With r2SCAN, we obtain for Sr2WN3 (P-1) a nearest neighbours (W–N) of 1.82 Å and a nearest neighbours (Sr–N) of 2.55 Å.

Calculations on YPdAsO (P4/nmm) with r2SCAN yield a nearest neighbours (Y–O) of 2.28 Å and a nearest neighbours (Pd–As) of 2.48 Å.

With r2SCAN+rVV10, we obtain for Y2SnSe4 (C2/m) a nearest neighbours (Y–Se) of 2.79 Å and a nearest neighbours (Sn–Se) of 2.97 Å.

Calculations on Hf2ON2 (C2) with r2SCAN yield a nearest neighbours (Hf–N) of 2.02 Å and a nearest neighbours (Hf–O) of 2.06 Å.

With r2SCAN, we obtain for Y5Zn4Al (P4/mmm) a nearest neighbours (Y–Zn) of 3.08 Å and a nearest neighbours (Y–Al) of 3.13 Å.

With r2SCAN+rVV10, we obtain for La3MnAlSe7 (P6_3) a nearest neighbours (Al–Se) of 2.34 Å, a nearest neighbours (Mn–Se) of 2.69 Å and a nearest neighbours (La–Se) of 2.99 Å.

With r2SCAN, we obtain for Ti4Fe3Cu (P4/mmm) a nearest neighbours (Ti–Fe) of 2.54 Å and a nearest neighbours (Ti–Cu) of 2.67 Å.

With r2SCAN+rVV10, we obtain for Fe2TaTe3 (P2_1/m) a nearest neighbours (Fe–Fe) of 2.37 Å, a nearest neighbours (Fe–Te) of 2.63 Å and a nearest neighbours (Ta–Te) of 2.74 Å.

Calculations on Rh4SnAs3 (Imm2) with r2SCAN yield a nearest neighbours (Rh–As) of 2.38 Å and a nearest neighbours (Rh–Sn) of 2.78 Å.

With r2SCAN, we obtain for Ca2Mg5Ag5 (Pmmm) a nearest neighbours (Mg–Ag) of 2.79 Å and a nearest neighbours (Ca–Ag) of 3.28 Å.

With r2SCAN+rVV10, we obtain for Sc6Bi5Te (C2/m) a nearest neighbours (Sc–Bi) of 2.96 Å and a nearest neighbours (Sc–Te) of 3.00 Å.

With r2SCAN, we obtain for Ti5Pd3 (P4/mmm) a nearest neighbours (Ti–Pd) of 2.73 Å.

Calculations on Hf2PdZn2 (P4/mbm) with r2SCAN yield a nearest neighbours (Zn–Zn) of 2.46 Å, a nearest neighbours (Pd–Zn) of 2.62 Å and a nearest neighbours (Hf–Zn) of 2.69 Å.

Calculations on Sc2Pt2GaGe3 (Cm) with r2SCAN yield a nearest neighbours (Pt–Ge) of 2.52 Å, a nearest neighbours (Ge–Ge) of 2.54 Å, a nearest neighbours (Pt–Ga) of 2.60 Å, a nearest neighbours (Sc–Pt) of 2.75 Å and a nearest neighbours (Sc–Ge) of 2.79 Å.

With r2SCAN, we obtain for V4Rh (C2/m) a nearest neighbours (V–V) of 2.48 Å and a nearest neighbours (V–Rh) of 2.58 Å.

Calculations on Cs7O (P-6m2) with r2SCAN yield a nearest neighbours (Cs–O) of 2.74 Å and a nearest neighbours (Cs–Cs) of 3.77 Å.